gaseous Ge(hmds), name: (bis(trimethylsilyl)amido)germanium by ωB97M-V//ωB97X-D3(BJ) → Ge 4p weight in the hole orbital created by vertical ionization 92 %, RMS radius of the orbital vacated by vertical ionization 1.8 Å